First-principles data

## Rb2LuGaBr5Cl (space group No. 1)
PBEsol results
crystallographic density Dx: 4.153 g/cm^3
nearest-neighbor distance averaged over all atoms: 2.835 Å
a-axis length: 7.552 Å
b: 7.697 Å
cell length c: 7.970 Å
mean bond length at the Br site for 2-fold coordination: 2.868 Å

## VF3 (space group No. 221)
rSCAN results
remark: doubtful: the run may have ended in a false, metastable or unconverged electronic or spin state
density of states within about 0.4 eV of the Fermi energy: 0.608 states/eV per atom